Task: estimate the HSEsol result for Pb substituting for In in Cu2InAlO4 (space group R-3m) (1 in 4) (remark: doubtful).
Answer: cell spin magnetic moment 0.500 μB and largest local spin magnetic moment μ$_{spin}$ 0.121 μB

Q: What does rev-vdW-DF2 give for a neutral C vacancy (site 2 of 2) in C (space group C2/m) (36-atom cell) (remark: doubtful: the moment doesn't fit the electron count, so bands are partly filled on this k-mesh)?
A: The cell spin magnetic moment is 0.869 μB and the largest local spin magnetic moment μ$_{spin}$ is 0.138 μB.

Q: What does LAK give for N substituting for O (site 4 of 4) in CdZn3O4 (space group R3m) (25% N) (remark: doubtful: the moment doesn't fit the electron count, so bands are partly filled on this k-mesh)?
A: The cell spin magnetic moment is 0.702 μB and the largest local spin magnetic moment μ$_{spin}$ is 0.401 μB.

Task: estimate the DFT (PBEsol) result for Al substituting for Ge (Al$_{\mathrm{Ge}}$) in ordered Ge$_{1.5}$Sn$_{1.5}$N$_4$ (space group P-6, #174) (1 in 6) (remark: doubtful).
Answer: cell spin magnetic moment 0.063 μB and largest local spin magnetic moment μ$_{spin}$ 0.010 μB